underdense amorphous InGaZnO$_{4}$ of density 5.24 g/cm³, O atom (bonded to 1 In, 1 Ga and 1 Zn; 3.79 Å from the defect) at an O vacancy holding one H (charge -1; as H on metal; the missing O was bonded to 1 In, 1 Ga and 1 Zn; nearest metals Ga at 1.8 Å, Zn at 2.1 Å, In at 2.3 Å, Zn at 2.9 Å and Zn at 3.2 Å) by LAK on r2SCAN geometries (remark: such values missed their lab check; a learned potential made the glass; it may ionize in a larger cell; metals trap two of the electrons, and in HSE06 such forms are almost never as stable as charge +1) -> ¹⁷O quadrupolar coupling constant C_Q -2.93 MHz